Computed values

1. alpha-gallium nitride, point defect Cu_{Ga}, charge -1, spin 1/2, about Cs symmetry, nucleus: Ga with 4 N at 1.92 to 1.97 Å, 3.14 Å from the atom with the most spin: HSE (remark: the isotropic part lacks core polarization) gallium-69 contact hyperfine constant -19.7 MHz, anisotropic part (A∥ − a_iso)/2 of the ⁶⁹Ga hyperfine interaction 0.78 MHz
2. isolated neutral Kr–Rh atom pair, lowest of the calculated electronic states: scalar-relativistic r2SCAN ε_HOMO(R = 2.2 Å) -3.87 eV, ε_HOMO(R = 2.4 Å) -3.69 eV, ε_HOMO(R = 2.6 Å) -4.22 eV, ε_HOMO(R = 2.8 Å) -4.40 eV, ε_HOMO(R = 3 Å) -4.55 eV
3. Ce-alloyed anatase TiO2 with 1 Ce on the Ti sublattice per 16 formula units, stress-free, space group C2, the ideal anatase cell's axes a ≤ b: r2SCAN+rVV10 (remark: not checked against measurements; includes local shifts around the defects) polar displacement parallel to a averaged over titanium sites 0.005 Å, average polar displacement of Ti along b 0.005 Å, mean polar off-centring of titanium along the c axis 0.000 Å
4. the reaction SiH3CH2CHCH2* → SiH2CH2CHCH2* + H* on Si-terminated IrSi(011) (axes b < a < c): RPBE//rev-vdW-DF2 (remark: not checked against measurements; a pose with a barely broken bond is lower) reaction energy E_rxn, non-interacting separate adsorbates -1.20 eV
5. amorphous Al2O3 with 7.2 OH per nm², reaction [C6H6N]* + Ru(tmm)(CO)3 → [C6H6N]Ru(tmm)(CO)2* + CO (Ru(tmm)(CO)3 = tricarbonyl(trimethylenemethane)ruthenium) at a full inhibitor layer of aniline (bound by aniline + OH* → C6H6N* + H2O; 4.5 per nm²), 1.11 nm² cell, gas at 10 Pa: transition-state theory on ωB97M-V//r2SCAN+rVV10 (remark: not checked against measurements; from a constrained structure, not a true saddle; one patch of a glass that a learned potential made; the final products' energy is unknown; the slab has a lower form; with estimated vibrations) log10 of the net rate per site in s⁻¹ at 150 °C, ignoring competing reactions -80.4, log10 of the net rate per site in s⁻¹ at 250 °C, ignoring competing reactions -65.4, log10 of the net rate per site in s⁻¹ at 350 °C, ignoring competing reactions -55.2
6. amorphous oxide of Ga and Zn in the atomic ratio 2:1, Zn atom (neighbours O at 1.85, 1.89 and 1.91 Å; nearest metal Ga at 2.89 Å; 4.3 Å from the defect) at an O vacancy (charge +1; the missing O was bonded to 3 Ga; nearest metals Ga at 1.9 Å, Ga at 2.1 Å, Ga at 2.4 Å, Ga at 2.8 Å and Zn at 3.1 Å): HSE06 on r2SCAN geometries (remark: a learned potential made the glass; this form is never the stable one in HSE06) l = 0 component of the spin population in the atom's PAW augmentation sphere 0.004 electrons, atomic p spin population (PAW sphere) 0.002 electrons, d-projected spin population within the atomic PAW sphere 0.000 electrons
7. amorphous In-Ga-Zn oxide (In:Ga:Zn = 10:1:1), In atom (bonded to 6 O; 2.96 Å from the defect) at interstitial H (charge -1; as H on metal; nearest metals In at 2.0 Å, In at 2.0 Å, In at 2.5 Å, In at 3.0 Å and Zn at 3.1 Å): HSE06 on r2SCAN geometries (remark: such values missed their lab check, which had only other elements; a learned potential made the glass; usually not the lowest form at this charge) ¹¹⁵In NQCC (C_Q) -141 MHz
8. InGaZnO4 (amorphous, quench rate = 270 K/ps), O atom (bonded to 3 In and 1 Zn; 2.96 Å from the defect) at an O vacancy holding two H (charge +2; as one H on metal and a hydroxyl; the missing O was bonded to 2 In and 1 Ga; nearest metals Ga at 1.8 Å, In at 2.4 Å, Zn at 2.9 Å, In at 3.0 Å and In at 3.7 Å): HSE06 on r2SCAN geometries (remark: such values missed their lab check; a learned potential made the glass) NQCC C_Q for ¹⁷O 2.38 MHz